aqueous [Ge(OH)3(H2O)2]⁺ (trigonal bipyramidal, singlet) was studied in ωB97M-V/SMD//B3LYP-D4 with 12 explicit outer waters, where its mean IAO-derived total charge carried by the outer-shell waters equals 0.42 e.
aqueous-phase [La(OH)(H<sub>2</sub>O)<sub>7</sub>]2+ (spin singlet, dodecahedral coordination) was studied in ωB97M-V/SMD//B3LYP-D4 with 12 explicit outer waters, where its mean IAO-derived total charge carried by the outer-shell waters equals 0.32 e.